PBEsol ΔSCF on r2SCAN+rVV10 geometries gives an F atom (in C4F5; bonded to C; F-C 1.36 Å; one of 4 alike) of reacted hexafluorobutadiene (split into C5H3F5 (with CH3 from the slab, with no bond to the surface) and F (on Si)) on amorphous SiO2 with 4.1 Si-CH3 per nm² (coverage 0.69 per nm²) (remark: not checked against measurements; one small patch, and a learned potential made the glass; other products may be lower) a core-level F 1s binding-energy shift (relative to F bonded to C in gaseous C4F6, 1.31 Å from its heavy neighbour) of -2.61 eV.

r2SCAN ΔSCF predicts that F replacing O in sapphire (Al$_2$O$_3$) (charge -1, atom: F with 2 Al at 1.73 to 1.91 Å and 2 O at 2.23 to 2.26 Å, part of the defect) (remark: such values missed their lab check, which had only other elements) has a core-level F 1s binding-energy shift (relative to F on O's site at charge +1) of -3.40 eV, an initial-state part of the F 1s shift (relative to F on O's site at charge +1) of -3.30 eV and a final-state (screening) part of the F 1s shift (relative to F on O's site at charge +1) of -0.10 eV.

HSE06 ΔSCF on r2SCAN+rVV10 geometries predicts that an F atom (in F4S, which has no bond to the surface; bonded to S; F-S 1.56 Å; one of 2 alike) of reacted SF6 (split into F4S (with no bond to the surface) and 2 × F (on Si)) on dimerized Si(100) (2×1) with a monolayer of H, one on each dimer atom (coverage 0.85 per nm²) (remark: not checked against measurements; other products may be lower; less sure, as electrons probably drifted into a level that the hole pulls down) has a core-level F 1s binding-energy shift (relative to F bonded to S in gaseous SF6) of -1.74 eV.

HSE06 ΔSCF on r2SCAN+rVV10 geometries predicts that an F atom (bonded to Hf of the surface) of reacted MoF6 (split into F5Mo (on Hf and O) and F (on Hf)) on clean m-HfO$_2$(-111) (coverage 0.76 per nm²) (remark: not checked against measurements; other products may be lower) has a core-level F 1s binding-energy shift (relative to F bonded to Mo in gaseous MoF6) of -4.23 eV.